With r2SCAN meta-GGA, we obtain for LaPd2In2 [I4/mmm] a resistivity × MFP, worst axis of 22.7 ×10⁻¹⁶ Ω m².
With r2SCAN meta-GGA, we obtain for TmZn12 [I4/mmm] a resistivity × MFP, worst axis of 19.9 ×10⁻¹⁶ Ω m².
With r2SCAN meta-GGA, we obtain for NiRhPt2 [#123] a resistivity × MFP, worst axis of 5.44 ×10⁻¹⁶ Ω m² and a transport spin polarization of -1 %.
With r2SCAN meta-GGA, we obtain for BaRh2Zn [#160] a resistivity × MFP, worst axis of 106 ×10⁻¹⁶ Ω m² and a transport spin polarization of 27 %.
With r2SCAN meta-GGA, we obtain for CuHfSnS4 [Imma] a resistivity × MFP, worst axis of 49.0 ×10⁻¹⁶ Ω m².
Calculations on Ni3Zn2Ge [P-3m1] with r2SCAN meta-GGA yield a resistivity × MFP, worst axis of 8.17 ×10⁻¹⁶ Ω m².
With r2SCAN meta-GGA, we obtain for YMnSi2 [#11] a resistivity × MFP, worst axis of 35.2 ×10⁻¹⁶ Ω m².
Calculations on La4ON3 [Cmmm] with r2SCAN meta-GGA yield a resistivity × MFP, worst axis of 24.4 ×10⁻¹⁶ Ω m².